compound & symmetry & case & theory & result \\
\hline
LiHg2AlSe4 & I-4 & - & WC & frequency of the lowest Γ-point optical mode (negative values denote imaginary frequencies) 24.81 cm^-1 \\
rhombohedral Sr2PtNi3 & R-3m, #166 & - & MACE-MPA-0 (machine-learned potential) & frequency of the lowest Γ-point optical mode (negative values denote imaginary frequencies) 74.42 cm^-1 \\
tetragonal Zr3Ni4 & I4/mmm, #139 & - & MACE-MPA-0 (machine-learned potential) & frequency of the lowest Γ-point optical mode (negative values denote imaginary frequencies) 60.12 cm^-1 \\
orthorhombic In2GaN3 & Immm, #71 & - & PET-MAD-S 1.6 (machine-learned potential) & frequency of the lowest Γ-point optical mode (negative values denote imaginary frequencies) -162.2 cm^-1 \\
monoclinic AuGe4P2 & C2/m, #12 & - & SevenNet-0 (machine-learned potential) & frequency of the lowest Γ-point optical mode (negative values denote imaginary frequencies) 47.78 cm^-1 \\
orthorhombic ordered CaLaSb0.75As0.25 & Amm2, #38 & - & MACE-MPA-0 (machine-learned potential) & frequency of the lowest Γ-point optical mode (negative values denote imaginary frequencies) 27.69 cm^-1 \\
orthorhombic Li3ClI2 & Imm2, #44 & - & MACE-MPA-0 (machine-learned potential) & frequency of the lowest Γ-point optical mode (negative values denote imaginary frequencies) 48.19 cm^-1 \\
monoclinic C7H4I2Se & P21/m, #11 & - & r2SCAN+D3(BJ)-ATM & frequency of the lowest Γ-point optical mode (negative values denote imaginary frequencies) 16.18 cm^-1 \\
trigonal PbSi5Ge6 & P3m1, #156 & - & PET-OMat-S (machine-learned potential) & frequency of the lowest Γ-point optical mode (negative values denote imaginary frequencies) 29.04 cm^-1 \\
monoclinic C22H14N2 & P21/c, #14 & at p = 6 GPa & PET-MAD-S 1.6+D3(BJ) (machine-learned potential) & frequency of the lowest Γ-point optical mode (negative values denote imaginary frequencies) 62.76 cm^-1 \\
Ag3PrBi2 & P-3m1 & - & MACE-MPA-0 (machine-learned potential) & frequency of the lowest Γ-point optical mode (negative values denote imaginary frequencies) 45.95 cm^-1 \\
rhombohedral La2NiHgO6 & R-3, #148 & - & CHGNet 0.3.0 (machine-learned potential) & frequency of the lowest Γ-point optical mode (negative values denote imaginary frequencies) 78.69 cm^-1 \\
Al6P3AsSb2 & P3m1 & - & PBEsol & frequency of the lowest Γ-point optical mode (negative values denote imaginary frequencies) 37.35 cm^-1 \\
orthorhombic AlNbF8 & Amm2, #38 & - & PBEsol & frequency of the lowest Γ-point optical mode (negative values denote imaginary frequencies) 21.25 cm^-1; average high-frequency dielectric constant 2.151; directionally averaged long-wavelength refractive index 1.466 \\
rhombohedral Li3NbSeTe3 & R3m, #160 & - & MACE-MPA-0+D3(BJ) (machine-learned potential) & frequency of the lowest Γ-point optical mode (negative values denote imaginary frequencies) 23.03 cm^-1 \\
monoclinic ZnAl2HfN4 & Pm, #6 & - & PBEsol & frequency of the lowest Γ-point optical mode (negative values denote imaginary frequencies) 114.7 cm^-1 \\
trigonal CaBePH & P3m1, #156 & - & PBEsol & frequency of the lowest Γ-point optical mode (negative values denote imaginary frequencies) 228.7 cm^-1; average high-frequency dielectric constant 9.168; directionally averaged long-wavelength refractive index 3.028 \\
LiZnBN2 & I-4m2 & - & LDA & frequency of the lowest Γ-point optical mode (negative values denote imaginary frequencies) 223.2 cm^-1 \\
triclinic CH3N3O2Se & P-1, #2 & at p = 4 GPa & PET-OMat-S+D3(BJ) (machine-learned potential) & frequency of the lowest Γ-point optical mode (negative values denote imaginary frequencies) 69.72 cm^-1 \\
tetragonal Ti2Co4AlIr & P4/mmm, #123 & - & MACE-MPA-0 (machine-learned potential) & frequency of the lowest Γ-point optical mode (negative values denote imaginary frequencies) 122.8 cm^-1 \\
HfMnRhFe & F-43m & - & PET-OMat-S (machine-learned potential) & frequency of the lowest Γ-point optical mode (negative values denote imaginary frequencies) 166.4 cm^-1 \\
orthorhombic B4AlP3Sb2 & Imm2, #44 & - & PET-MAD-S 1.6 (machine-learned potential) & frequency of the lowest Γ-point optical mode (negative values denote imaginary frequencies) 87.76 cm^-1 \\
cubic LiAc2OsSe6 & Fm-3m, #225 & - & SevenNet-0 (machine-learned potential) & frequency of the lowest Γ-point optical mode (negative values denote imaginary frequencies) -101.1 cm^-1 \\
BaCa3Te4 & Cmmm & - & MACE-MPA-0 (machine-learned potential) & frequency of the lowest Γ-point optical mode (negative values denote imaginary frequencies) 50.34 cm^-1 \\